Simulation summary

Compound, Symmetry, Case, Functional, Mean outward shift of the defect site's first shell of neighbours [Å], Largest shift of a host atom [Å]
ZrTa2Ir9, P4/mmm, "neutral Ir vacancy (site 3 of 4), 24-atom cell", r2SCAN, -0.027, 0.049